DFT results

1. CaAl2O4 (monocalcium aluminate) (space group #11), (001) in-plane biaxial strain of +1.6%, no out-of-plane cell relaxation: rigid-ion Morse (force field) E_strain 7.155 meV per atom, direction-averaged in-plane stress σ_ip (positive for tension) 6.740 GPa
2. SnSi6C (space group Pm), -2.25% biaxial strain in the (100) plane: r²SCAN E_strain 14.57 meV per atom, direction-averaged in-plane stress σ_ip (positive for tension) -5.766 GPa
3. Mg2CdZn3Te6 (space group #156), +2.4% biaxial strain parallel to (0001): r²SCAN E_strain 8.878 meV per atom, direction-averaged in-plane stress σ_ip (positive for tension) 1.831 GPa
4. CdZnSeTe (space group Pmm2), +1% biaxial strain in the (001) plane: Stillinger-Weber (force field) E_strain 1.277 meV per atom, direction-averaged in-plane stress σ_ip (positive for tension) 0.726 GPa
5. PbSn5Se6 (space group #12), applied [001]–[010] shear of +3.6%: rev-vdW-DF2 E_strain 3.577 meV per atom, shear stress 1.155 GPa
6. SrHgIn2Ge (space group #107), -1.6% biaxial strain parallel to (110): PET-MAD-S 1.6 (machine-learned potential) E_strain 2.979 meV per atom, direction-averaged in-plane stress σ_ip (positive for tension) -1.144 GPa
7. silicon-III, -1% biaxial strain parallel to (001): GGA-PBEsol E_strain 2.099 meV per atom, direction-averaged in-plane stress σ_ip (positive for tension) -1.932 GPa
8. Ga4Al2P3As3 (space group #115), +1.5% uniaxial deformation along [100]: GFN1-xTB (tight binding) E_strain 1.271 meV per atom, stress along the uniaxial loading direction (positive for tension) 1.235 GPa